DFT results

| compound | symmetry | case | method | remark | result |
|---|---|---|---|---|---|
| Pb2CdBa3Sr2Te8 | C2/m | - | DFT (LDA) | - | mean electron mass 0.16 m_e |
| C3NH5Br | P-1 | two-dimensional structure, 1-layer-thick film | rVV10 | - | calculated smallest direct gap 3.711 eV |
| LaPt2Ga | P63/mmc | (10-10) surface, 15.2 Å film | DFT (r2SCAN) | - | density of states within about 0.2 eV of the Fermi level 0.488 states/eV per atom |
| cubic In2Ge2O7 | - | O-site S (2-fold site), on 1 of 28 sublattice sites | DFT (r2SCAN) | - | lattice constant a 9.853 Å; mean distance from the doped site to its 2 nearest neighbours 2.241 Å; change in volume per atom 3.461 % |
| LaRuFeP2 | I-4m2 | (100) surface, 9.8 Å film | DFT-PBEsol | - | work function 4.27 eV |
| CdBeO2 | I-42d | O-site N, dopant: N, 5% | hybrid DFT (HSE06) | - | calculated widest gap near the Fermi level 2.015 eV; calculated gap between filled and empty levels 2.015 eV; net spin moment of the cell 1 μB; largest spin moment on one atom 0.554 μB |
| Al12FeMn | Amm2 | neutral H interstitial, supercell size: 28 atoms, reference: pure elements | DFT (LDA) | doubtful: it includes the strain energy of another functional's geometry | defect formation energy 0.07 eV |
| ZnMoZrHf(110) slab | F-43m | 4.7 Å thick film | DFT-PBEsol | - | work function 4.14 eV |
| 4H-SiC | - | Si-site Ag (site 1 of 2), dopant: Ag, 2.78% | DFT (r2SCAN) | doubtful: the moment doesn't fit the electron count, so bands are partly filled on this k-mesh | net spin moment of the cell 1.22 μB; largest spin moment on one atom 0.232 μB |
| Bi2Ag3Rb2Cs | R-3m | neutral vacant Rb site, 32-atom simulation cell | DFT (r2SCAN) | - | mean outward shift of the defect site's first shell of neighbours -0.061 Å; largest shift of a host atom 0.780 Å |
| Co3Si | P6_3/mmc | Si-site Li, dopant: Li, 25% | DFT (r2SCAN) | doubtful: the cells may be in different spin or electronic states, so their differences needn't come from the stated change | density of states within about 0.4 eV of the Fermi level 0.844 states/eV per atom; net spin moment of the cell 17.27 μB |
| CuY2Mg3 | R-3m | Cu-site Co, on 1 of 4 sublattice sites | DFT-PBEsol | doubtful | substitution energy 0.72 eV |
| AgCaGe2 | - | (010)-oriented film, thickness ≈ 8 Å, indices referred to the ordered cell, Au substituted for the outermost Ag | DFT (LDA) | - | density of states within about 0.2 eV of the Fermi level 0.448 states/eV per atom |
| Y3La2(10-11) slab | R-3m | 9.3 Å thick film | DFT-PBEsol | - | surface energy 1.11 J/m2 |
| WMo7N8 | C2/m | - | PET-OMat-S (machine-learned potential) | - | volume 10.1 Å³/atom |
| Cr3V2ZrNb6 | Cmmm | - | DFT-PBEsol | - | mean distance from Zr to its 8 nearest neighbours 2.802 Å |
| ZrMgSb(001) slab | I4/mmm | 22.1 Å thick film | HSE12s+SOC | doubtful | work function 3.51 eV |
| InAuPd3 | Cmcm | - | DFT (LDA) | doubtful: it includes the strain energy of another functional's geometry | energy of formation -0.26 eV/atom |
| Sc2Y3(11-20) slab | R-3m | 5.1 Å thick film | hybrid DFT (HSE06) | - | density of states within about 0.2 eV of the Fermi level 1.650 states/eV per atom |
| Zr2Hf3C5(110) slab | I4/mmm | 4.6 Å thick film | r2SCAN+SOC | doubtful: it includes the strain energy of another functional's geometry | surface energy 1.87 J/m2 |
| CoCu2GeS4 | I-42m | - | BEEF-vdW | not the ground state | largest spin moment on one atom 2.153 μB |
| CdFe4Ta | F-43m | - | AM05 | - | net moment 0.99 μB/atom |
| SnPb5Te6 | P2/m | neutral vacant Pb site (site 2 of 3), supercell size: 24 atoms, reference: pure elements | vdW-DF-C09 | doubtful: it includes the strain energy of another functional's geometry | defect formation energy 2.15 eV |
| ZnCdHg3S2Te3 | Pm | - | DFT (r2SCAN) | - | calculated band gap 0.00 eV |